DFT results

* VIn₃O₆ (space group Ia3̄): r2SCAN+U max. atomic moment 1.59 Bohr magnetons, magnetisation μ0M 0.00 T, energy gain of the FM state over the most stable alternative spin configuration -2 meV per magnetic atom
* PtScGe (space group Pnma), (101) facet: r2SCAN meta-GGA (remark: on (101), next to Pt and Sc) dissociative adsorption barrier of gas-phase H₂ (r2SCAN) 0.13 eV, kinetic barrier to dissociation of surface-bound H₂ with the r2SCAN meta-GGA 0.40 eV, H₂ dissociation TS energy (r2SCAN) 0.13 eV, r2SCAN energy of H₂ fragments coadsorbed on neighboring sites -1.01 eV
* ZnB₂Se₄ (space group I4̄): r2SCAN+rVV10 crystal density 5.18 g/cc, cohesive energy per atom 3.93 eV atom⁻¹
* Sn₅Se₆ (space group R3̄m): r2SCAN+rVV10 elastic shear modulus 15 GPa, E 41 GPa